First-principles data

## Ag2O11Ta4 [R-3c], W-for-Ta substitution, 6b site (0, 0, 0)
HSE06 results
E(+/0) - E_VBM: 3.10 eV
E_CBM - E(+/0): 1.03 eV
E(0/-) - E_VBM: 3.38 eV
E_CBM - E(0/-): 0.75 eV
E(-/2-) - E_VBM: 3.80 eV
E_CBM - E(-/2-): 0.33 eV

## β-trisilicon tetranitride, Ge–P complex (Ge_Si–P_Si)
r2SCAN results
E(+/-) - E_VBM: 3.29 eV

## fcc aluminium [Fm-3m], interstitial He diffusion
r2SCAN results
migration barrier for 3D percolation: 0.12 eV

## H2O5Sr3V2 [Immm], (103) surface plane, terminated by H over O, Sr and VO, from the bulk band edges
HSE06 results
electron affinity: 1.67 eV

## Ga0.631Al0.369P [F-43m], statistically disordered mixed crystal
r2SCAN results
volume: 20.4 Å³ per atom

## O12WY6 [R-3], interstitial W
HSE06 results
E(6+/5+) - E_VBM: 1.72 eV
E_CBM - E(6+/5+): 2.82 eV
E(5+/4+) - E_VBM: 1.72 eV
E_CBM - E(5+/4+): 2.81 eV
E(4+/3+) - E_VBM: 2.70 eV
E_CBM - E(4+/3+): 1.83 eV

## V6O13 [Fmmm], (012) surface, ending in 0.5 O (out of VO) over V
r2SCAN results
on-site magnetic moment μ of the outermost V atoms: 1.53 μB

## Ni5Ge [C2/m], (001) surface, ending in half a plane of Ge over Ni
r2SCAN results
Δz of surface Ge (positive away from the slab center): -0.20 Å

## beta-tellurium(IV) oxide [Pbca], (106) surface plane, terminated by 0.5 O (out of TeO) over Te0.5O0.5 (out of TeO2), half a plane of O, 0.5 O (out of TeO2), 0.5 Te (out of TeO), half a plane of TeO, half a plane of TeO2, half a plane of O, half a plane of O, half a plane of TeO2, half a plane of TeO, Te0.5O (out of TeO), TeO1.5 (out of TeO2), O, half a plane of O, Te0.5O1.5 (out of TeO2), TeO0.5 (out of TeO) and TeO, from the bulk band edges
r2SCAN+rVV10 results
electron affinity: 3.57 eV

## dialuminum triselenide (Al2Se3) [Cc], As-for-Se substitution, 4a site at x = 0.36, y = 0.41, z = 0.12, growth conditions giving the lowest defect formation energy
r2SCAN with HSE06 band edges results
remark: further charges may be stable
defect formation energy with EF halfway between the VBM and CBM: 0.45 eV

## calcium metavanadate (CaV2O6) [C2/m], (010) surface plane, terminated by CaV2O6 over CaV2O6, from the bulk band edges
r2SCAN results
electron affinity: 4.40 eV

## Cr2Te4O11 [P21/c], (001) surface, ending in O over O and Te
r2SCAN+U results
specific surface energy: 0.89 J/m2

## Cu3GaO14V4 [P1], (01-1) surface plane, terminated by 3 O over Cu, O and Ga
r2SCAN+U results
work function Φ: 5.69 eV

## RbFeS2 [Immm], (010) surface, ending in S over Rb2Fe2S2, from the bulk band edges
r2SCAN+rVV10 results
ionisation energy: 5.13 eV

## chromium dichloride (CrCl2) [Pnnm], (100) surface plane, terminated by Cl over Cr
r2SCAN+U results
on-site magnetic moment μ of the outermost Cr atoms: 3.41 μB

## carbon dioxide (CO2) [P4_2/mnm], (001) surface plane, terminated by half a plane of CO2 over CO2
r2SCAN+rVV10 results
calculated band gap at the surface: 7.19 eV

## normal spinel magnesium gallium oxide, (110) surface plane, terminated by half a plane of O over half a plane of Ga, half a plane of O and MgGaO2, from the bulk band edges
r2SCAN results
ionisation energy: 7.58 eV

## CsMgH3 [R-3m], Cs vacancy, site 3a at 0 0 0, in equilibrium with the phases into which the crystal would decompose
r2SCAN with HSE06 band edges results
remark: further charges may be stable
charge-state 0 formation energy (EF at the VB maximum): 2.93 eV
charge-state -1 formation energy (EF at the VB maximum): 4.03 eV

## rhenium oxide tetrafluoride (ReOF4) [C2/c], (100) surface plane, terminated by 2 F over OF, from the bulk band edges
HSE06 results
ionisation energy: 8.29 eV

## o'-phosphorus(V) oxide, interstitial O
r2SCAN+rVV10 with HSE06 band edges results
E(+/0) - E_VBM: 1.50 eV
E_CBM - E(+/0): 5.93 eV
E(0/-) - E_VBM: 3.15 eV
E_CBM - E(0/-): 4.29 eV
E(-/2-) - E_VBM: 3.43 eV
E_CBM - E(-/2-): 4.00 eV

## In2Se6Ta3 [P-6m2]
r2SCAN+rVV10 results
nearest-neighbour Ta–Se distance: 2.58 Å
nearest-neighbour In–Se distance: 3.21 Å

## Nd2BiO2 [I4/mmm]
r2SCAN results
volume: 22.5 Å³ per atom

## AgF6InMg [P4_2nm], antisite In on the Mg sublattice
r2SCAN with HSE06 band edges results
no. of unpaired electrons for defect charge +1: 0.00
no. of unpaired electrons for defect charge 0: 1
no. of unpaired electrons for defect charge -1: 0.00

## HgK6Se4 [P6_3mc], (10-10) surface plane, terminated by K over 2 K
r2SCAN+rVV10 results
half the trace of the surface stress tensor (tensile positive): -0.1 N/m